First-principles data

HISS run on hexagonal SnTa4C2As (space group #187) finished: density of states within about 0.2 eV of the Fermi level = 0.289 states/eV per atom
DFT-PBEsol run on tetragonal Al5Fe2Ti (space group #139), (100) facet, 7.8 Å slab finished: density of states within about 0.2 eV of the Fermi level = 0.900 states/eV per atom, spin polarisation near the Fermi level = -32.46 %, largest spin moment on one atom = 2.239 μB
DFT-r2SCAN run on monoclinic Al4Ni2Co3Ru3 (space group #10), (100) facet, 12.1 Å slab finished: density of states within about 0.2 eV of the Fermi level = 0.755 states/eV per atom, spin polarisation near the Fermi level = -15.01 %, largest spin moment on one atom = 1.627 μB
HISS run on tetragonal Au4RhY5 (space group #123) finished: density of states within about 0.2 eV of the Fermi level = 0.476 states/eV per atom
DFT-r2SCAN run on orthorhombic AuBaGe2 (space group #63) finished: density of states within about 0.2 eV of the Fermi level = 0.394 states/eV per atom
DFT-HSE06 run on rhombohedral SnAu2Sb2 (space group #166), (10-11) facet, 10.6 Å slab finished: density of states within about 0.2 eV of the Fermi level = 0.366 states/eV per atom
r²SCAN+D3(BJ)-ATM run on hexagonal Al5CuY3 (space group #189), (10-10) facet, 6.0 Å slab finished: density of states within about 0.2 eV of the Fermi level = 0.766 states/eV per atom
mBEEF run on tetragonal NbTa2TiC4 (space group #119) finished: density of states within about 0.2 eV of the Fermi level = 0.312 states/eV per atom
DFT-r2SCAN run on tetragonal dimanganese boride (space group #140) finished: density of states within about 0.2 eV of the Fermi level = 0.790 states/eV per atom
SG4 run on Sc5SiSe4, thin film exposing the (100) face, thickness ≈ 9 Å, indexed as {310} in the underlying cubic cell finished: density of states within about 0.2 eV of the Fermi level = 0.494 states/eV per atom
optPBE-vdW run on hexagonal In3NiLa3Ge2 (space group #189), (10-10) facet, 19.4 Å slab finished: density of states within about 0.2 eV of the Fermi level = 0.566 states/eV per atom
DFT-r2SCAN run on orthorhombic Pt2GeBi (space group #57), (010) facet, 3.6 Å slab finished: density of states within about 0.2 eV of the Fermi level = 0.673 states/eV per atom
vdW-DF run on In3Zr5, thin film exposing the (110) face, ~8 Å slab cut parallel to the {101} planes of the tetragonal parent structure finished: density of states within about 0.2 eV of the Fermi level = 1.242 states/eV per atom
rVV10 run on monoclinic TaHf2S4Se2 (space group #12), 2D sheet, 3 monolayers finished: density of states within about 0.2 eV of the Fermi level = 0.361 states/eV per atom
DFT-r2SCAN run on rhombohedral Ga2ZnRuSc4 (space group #166), (10-10) facet, 6.7 Å slab finished: density of states within about 0.2 eV of the Fermi level = 0.610 states/eV per atom
r²SCAN-L run on rhombohedral PtIr2Sc4 (space group #166) finished: density of states within about 0.2 eV of the Fermi level = 0.537 states/eV per atom
DFT-PBEsol run on monoclinic HfSc2Ca3As6 (space group #12), (010) facet, 17.7 Å slab finished: density of states within about 0.2 eV of the Fermi level = 0.228 states/eV per atom
DFT-PBEsol run on AlCuV, thin film exposing the (001) face, ~8 Å thick, outermost Cu replaced by Mn finished: density of states within about 0.2 eV of the Fermi level = 0.815 states/eV per atom, spin polarisation near the Fermi level = -12.58 %, largest spin moment on one atom = 3.766 μB
DFT-PBEsol run on Nb2Ru3Al (space group P4/mmm), (110) surface, 8.8 Å film (remark: doubtful) finished: density of states within about 0.2 eV of the Fermi level = 0.532 states/eV per atom
DFT (LDA) run on rhombohedral RhNiF6 (space group #148), (10-10) facet, 4.3 Å slab finished: density of states within about 0.2 eV of the Fermi level = 0.687 states/eV per atom, spin polarisation near the Fermi level = -82.66 %, largest spin moment on one atom = 1.811 μB
WC run on trigonal VTi3C2P2 (space group #156), (11-20) facet, 6.2 Å slab finished: density of states within about 0.2 eV of the Fermi level = 0.534 states/eV per atom
r²SCAN+SOC run on tetragonal FeMnCaGe2 (space group #119) finished: density of states within about 0.2 eV of the Fermi level = 0.430 states/eV per atom, largest spin moment on one atom = 2.850 μB, largest orbital moment on one atom, in size = 0.049 μB
DFT-HSE06 run on Ag2PO4 (space group Fddd), (001) surface, 8.9 Å film finished: density of states within about 0.2 eV of the Fermi level = 0.243 states/eV per atom
r²SCAN+SOC run on tetragonal ZrMg (space group #129), (101) facet, 8.7 Å slab finished: density of states within about 0.2 eV of the Fermi level = 0.957 states/eV per atom
BEEF-vdW run on trigonal AuPt2Ba6 (space group #162), (10-10) facet, 20.5 Å slab finished: density of states within about 0.2 eV of the Fermi level = 0.743 states/eV per atom
DFT-HSE06 run on trigonal Pt2Nb3Ti4 (space group #164), (10-10) facet, 7.7 Å slab finished: density of states within about 0.2 eV of the Fermi level = 0.548 states/eV per atom
DFT (LDA) run on RhBi4 (space group P4/nbm), (110) surface, 19.9 Å film (remark: doubtful) finished: density of states within about 0.2 eV of the Fermi level = 0.518 states/eV per atom
DFT-PBEsol run on ScCrO4 (space group I41/amd), (110) surface, 4.8 Å film finished: density of states within about 0.2 eV of the Fermi level = 0.519 states/eV per atom, spin polarisation near the Fermi level = 99.50 %, largest spin moment on one atom = 0.750 μB
MVS run on tetragonal MgCa4 (space group #87) finished: density of states within about 0.2 eV of the Fermi level = 0.948 states/eV per atom
DFT-HSE06 run on orthorhombic Zn5MnHf6 (space group #71), (001) facet, 20.5 Å slab finished: density of states within about 0.2 eV of the Fermi level = 0.467 states/eV per atom
DFT-r2SCAN run on TiMn2Ga3, (100) film, about 8 Å thick ({110} on the underlying tetragonal axes), with Sn for the outermost Ga (remark: doubtful) finished: density of states within about 0.2 eV of the Fermi level = 0.544 states/eV per atom, spin polarisation near the Fermi level = 16.72 %, largest spin moment on one atom = 3.576 μB
rev-vdW-DF2 run on orthorhombic BiTiHf (space group #62), (010) facet, 7.6 Å slab finished: density of states within about 0.2 eV of the Fermi level = 1.251 states/eV per atom